DFT results

When antimony diffusion along the Σ5 (310)[001] symmetric tilt grain boundary in fcc copper is calculated with r²SCAN (remark: this method missed its lab check; may depend on the cell's width), the migration energy of the substitutional antimony–copper vacancy complex along [1-30] is 1.25 eV.